First-principles data

r²SCAN run on tetragonal BaMg₄Ge₂Si (P4/mmm) finished: incompressibility = 53 GPa
r²SCAN run on tetragonal FePt₅ (P4/mmm) finished: incompressibility = 247 GPa
r²SCAN run on Ba(O2)2 (C2) finished: incompressibility = 40 GPa
r²SCAN run on perovskite GdScO₃ finished: incompressibility = 177 GPa
r²SCAN run on hexagonal YNi₃Pt₂ (P6/mmm) finished: incompressibility = 175 GPa
r²SCAN run on orthorhombic LiH₂PO₄ (Pna2₁) finished: incompressibility = 34 GPa
r2SCAN+U run on monoclinic CaMn₃O(PO₄)₃ (P2₁/m) finished: incompressibility = 88 GPa
r2SCAN+rVV10 run on Ba6NiPd2 (C2/m) finished: incompressibility = 14 GPa
r²SCAN run on tetragonal V₂CuGa (P4/mmm) finished: incompressibility = 142 GPa
r²SCAN run on hexagonal LaMgGa (P-62m) finished: incompressibility = 53 GPa
r²SCAN run on monoclinic Zr₃Au₂Zn₄ (C2/m) finished: incompressibility = 122 GPa
r²SCAN run on NbRhSi (Pnma) finished: incompressibility = 239 GPa